Computed values

DFT (r2SCAN) gives a La(Al)-Ca(Al) pair in corundum (alumina) (charge -1, atom: Al with 6 O at 1.78 to 2.04 Å, 3.0 Å from the defect) a ground-state Bader charge of Al of 2.51 e and an Al Bader charge variation ΔQ with respect to the perfect lattice of 0.00 e.
r2SCAN on r2SCAN+rVV10 geometries predicts that an Al atom (in C2H6Al; bonded to 2 C, and to 4 W of the surface) of the adsorbed product of the step AlHMe2 → AlMe2* + H* on clean W(110) (surface coverage 0.88 nm⁻²) (remark: the product may have lower forms) has a Bader charge on Al in the ground state of 1.77 e, a final-state partial charge on Al from Bader analysis, including the charge of the core hole of 0.84 e and an increase in the adsorbate's Bader electron population with the core hole (an overestimate of the charge transfer) of 1.63.